Calculated properties

| Formula | Space group | Functional | Result |
|---|---|---|---|
| MoPd7 | I4/mmm | DFT-r2SCAN | mean Bader basin volume V_Bader of Mo 13.2 Å3; mean Bader basin volume V_Bader of Pd 15.2 Å3 |
| fluorite-type CuAl2 | Fm-3m | DFT-r2SCAN | mean Bader basin volume V_Bader of Cu 28.4 Å3; mean Bader basin volume V_Bader of Al 9.4 Å3 |
| Nb3GeC2 | P6_3/mmc | DFT-r2SCAN | mean Bader basin volume V_Bader of Nb 12.4 Å3; mean Bader basin volume V_Bader of Ge 19.7 Å3; mean Bader basin volume V_Bader of C 11.4 Å3 |
| La3Pd4Al7 | C2/m | DFT-r2SCAN | mean Bader basin volume V_Bader of La 21.6 Å3; mean Bader basin volume V_Bader of Pd 28.4 Å3; mean Bader basin volume V_Bader of Al 14.2 Å3 |
| La2MnAlS6 | P21/c | DFT-r2SCAN | mean Bader basin volume V_Bader of La 20.1 Å3; mean Bader basin volume V_Bader of Mn 10.4 Å3; mean Bader basin volume V_Bader of Al 4.9 Å3; mean Bader basin volume V_Bader of S 25.9 Å3 |
| CaYRhPt | P4mm | DFT-r2SCAN | mean Bader basin volume V_Bader of Ca 13.0 Å3; mean Bader basin volume V_Bader of Y 14.1 Å3; mean Bader basin volume V_Bader of Rh 26.7 Å3; mean Bader basin volume V_Bader of Pt 28.3 Å3 |
| SrCaHgAs2 | Cmc2_1 | r2SCAN+rVV10 | mean Bader basin volume V_Bader of Sr 20.5 Å3; mean Bader basin volume V_Bader of Ca 13.9 Å3; mean Bader basin volume V_Bader of Hg 26.6 Å3; mean Bader basin volume V_Bader of As 34.9 Å3 |
| Cs3GaBr4 | Pmn2_1 | r2SCAN+rVV10 | mean Bader basin volume V_Bader of Cs 40.6 Å3; mean Bader basin volume V_Bader of Ga 32.5 Å3; mean Bader basin volume V_Bader of Br 45.2 Å3 |
| TiRu5Ga4 | P4/mmm | DFT-r2SCAN | mean Bader basin volume V_Bader of Ti 8.8 Å3; mean Bader basin volume V_Bader of Ru 16.8 Å3; mean Bader basin volume V_Bader of Ga 11.0 Å3 |
| C14H10FNO2 | P-1 | r2SCAN+rVV10 | mean Bader basin volume V_Bader of C 9.8 Å3; mean Bader basin volume V_Bader of H 5.9 Å3; mean Bader basin volume V_Bader of O 15.9 Å3; mean Bader basin volume V_Bader of N 13.1 Å3; mean Bader basin volume V_Bader of F 14.1 Å3 |
| RhAuSn4 | P4/mmm | DFT-r2SCAN | mean Bader basin volume V_Bader of Rh 21.3 Å3; mean Bader basin volume V_Bader of Au 25.1 Å3; mean Bader basin volume V_Bader of Sn 23.0 Å3 |
| LiMnNp2O8 | Cmmm | r2SCAN+U | mean Bader basin volume V_Bader of Li 3.2 Å3; mean Bader basin volume V_Bader of Mn 8.1 Å3; mean Bader basin volume V_Bader of Np 14.2 Å3; mean Bader basin volume V_Bader of O 13.2 Å3 |
| TlBiSnCl6 | P4_2nm | r2SCAN+rVV10 | mean Bader basin volume V_Bader of Tl 31.7 Å3; mean Bader basin volume V_Bader of Bi 20.6 Å3; mean Bader basin volume V_Bader of Sn 22.4 Å3; mean Bader basin volume V_Bader of Cl 34.7 Å3 |
| Fe6RhPt | P4/mmm | DFT-r2SCAN | mean Bader basin volume V_Bader of Fe 11.2 Å3; mean Bader basin volume V_Bader of Rh 16.2 Å3; mean Bader basin volume V_Bader of Pt 18.9 Å3 |
| RbYbGaTe3 | Cmcm | r2SCAN+rVV10 | mean Bader basin volume V_Bader of Rb 29.6 Å3; mean Bader basin volume V_Bader of Yb 17.5 Å3; mean Bader basin volume V_Bader of Ga 18.2 Å3; mean Bader basin volume V_Bader of Te 48.1 Å3 |
| Cr3Te2S2 | C2/m | DFT-r2SCAN | mean Bader basin volume V_Bader of Cr 11.4 Å3; mean Bader basin volume V_Bader of Te 33.6 Å3; mean Bader basin volume V_Bader of S 24.6 Å3 |